Calculated properties

DFT-PBEsol gives Ca2ThS4 (Cmmm) (-3% uniaxial strain along [001]) (remark: without LO-TO splitting) a highest optical phonon frequency at Γ of 284 1/cm.
PET-OMAD-S (machine-learned potential) predicts that TaNbSi2C4 (P3m1) (remark: without LO-TO splitting) has a highest optical phonon frequency at Γ of 797 1/cm.
r²SCAN+D3(BJ) predicts that TiSnS₄ (P3m1, trigonal) (remark: without LO-TO splitting) has a highest optical phonon frequency at Γ of 381 1/cm.
DFT (r2SCAN) gives Sc2Ni2Ga (Immm) (remark: without LO-TO splitting) a highest optical phonon frequency at Γ of 264 1/cm.
DFT-PBEsol predicts that CoSiN₂ (P6₃/mmc, hexagonal) (remark: without LO-TO splitting) has a highest optical phonon frequency at Γ of 863 1/cm.
hybrid DFT (HSE06) predicts that Ni₂AuSn₂ (P3m1, trigonal) (under 12 GPa) (remark: without LO-TO splitting) has a highest optical phonon frequency at Γ of 276 1/cm.
SevenNet-l3i5 (machine-learned potential) predicts that Ga₄PAsSb₂ (R3m, rhombohedral) (under 6 GPa) (remark: without LO-TO splitting) has a highest optical phonon frequency at Γ of 375 1/cm.
DFT (LDA) predicts that zinc-blende magnesium selenide (under 1.5 GPa) (remark: without LO-TO splitting) has a highest optical phonon frequency at Γ of 291 1/cm.
PET-MAD-S 1.6 (machine-learned potential) gives RbSnGaF6 (P1) (remark: doubtful; without LO-TO splitting) a highest optical phonon frequency at Γ of 567 1/cm.
MACE-MPA-0 (machine-learned potential) predicts that GaAl₃P₂Bi₂ (R3m, rhombohedral) (-0.75% equibiaxial strain in (0001)) (remark: without LO-TO splitting) has a highest optical phonon frequency at Γ of 414 1/cm.
MACE-MPA-0 (machine-learned potential) predicts that MoCuNi₂ (Pmm2, orthorhombic) (remark: without LO-TO splitting) has a highest optical phonon frequency at Γ of 222 1/cm.
DFT-PBEsol gives Zr2RuGe (P21/m) (on the lattice of Zr2CoGe) (remark: without LO-TO splitting) a highest optical phonon frequency at Γ of 262 1/cm.